Calculated properties

Within rev-vdW-DF2, RuCp2 adsorbed on Ru(0001) precovered with 1.9 (Cp) per nm² (1.59 nm² cell) is found to have a net Bader charge of the adsorbate of -0.01 e, a work function change upon adsorption, ΔΦ of -0.13 eV and a highest-frequency harmonic mode of the adsorbate of 3152 cm⁻¹.
clean NiSi(010) with adsorbed SiH3, face indexed in Pnma with b the shortest axis (coverage 0.89 per nm², intact) was studied in r2SCAN+rVV10 (remark: the thin slab distorts; the surface is metastable, as it has a lower form; at best metastable, as a reacted form is lower in r2SCAN+rVV10), where its net Bader charge of the adsorbate equals -0.12 e, its adsorption-induced work function change equals -0.23 eV and its absolute Hirshfeld spin moment of the adsorbate equals 0.00 μB.
NH3/TiN(111) (Ti-terminated, clean) (coverage 1.08 per nm², intact) was studied in r2SCAN+rVV10 (remark: the slab's magnetism is unchecked; the slab's magnetism is probably much exaggerated), where its net Bader charge of the adsorbate equals -0.02 e, its adsorption-induced work function change equals -0.76 eV and its absolute Hirshfeld spin moment of the adsorbate equals 0.14 μB.
CH3C(CH)N on Cu(111) was studied in rev-vdW-DF2, where its net Bader charge of the adsorbate equals -1.01 e, its adsorbate-induced work function change, one adsorbate per 0.9 nm² equals -0.47 eV and its highest-frequency harmonic mode of the adsorbate equals 3040 cm⁻¹.